Simulation summary

monoclinic HfO<sub>2</sub> [P2<sub>1</sub>/c, #14], vanadium replacing Hf, charge 0, spin 1/2, about C1 symmetry, nucleus: Hf with 7 O at 2.04 to 2.24 Å, 3.39 Å from the atom with the most spin by r2SCAN on HSE06 geometries (remark: hardly checked against measurements for such a metal; the isotropic part lacks core polarization) => isotropic hyperfine coupling constant of ¹⁷⁷Hf 12.9 MHz, ¹⁷⁷Hf anisotropic hyperfine parameter b (A∥ = a + 2b) 0.54 MHz